Calculated properties

Within DFT (LDA), anosovite-type tantalum(V) nitride is found to have a mean electron mass of 0.38 m_e.
Within GFN1-xTB (tight binding), WMo3S5Se3 [Pm] (+1% uniaxial strain along [010]) (remark: doubtful: it relaxed to a cell whose proportions differ from the given one's by over 8%) is found to have a volume of 18.4 Å³/atom.
Within DFT-PBEsol, Pt5Se4 [P21/c] (-4.5% biaxial strain in the (001) plane) is found to have a density of states within about 0.4 eV of the Fermi level of 0.299 states/eV per atom, an energy relative to the unstrained cell of 62.91 meV/atom and a mean in-plane stress, positive in tension of -12.92 GPa.
Within MACE-MPA-0 (machine-learned potential), AlInO₃ [R3c] (under 15 GPa pressure) is found to have a volume of 9.7 Å³/atom.
Within DFT-PBEsol, Cu3Au-type MnZn₃ (ferromagnetic (001) planes stacked antiferromagnetically) is found to have a density of states within about 0.4 eV of the Fermi level of 0.429 states/eV per atom and a largest spin moment on one atom of 2.932 μB. In experiments on MnZn3 (α), the ordered moment is 2.5 μB (for Mn, neutron diffraction).
Within DFT (LDA), CdZnSe2 [P3m1] is found to have a volume of 24.8 Å³/atom.
BaSrSnTiO6 [Pmmm] was studied in MACE-MPA-0 (machine-learned potential), where its bulk modulus equals 149 GPa.
ordered PbHf₀.₅Zr₀.₅O₃ [P4/mmm] (under 4 GPa pressure) was studied in HSE06@PBE, where its computed band gap equals 3.51 eV.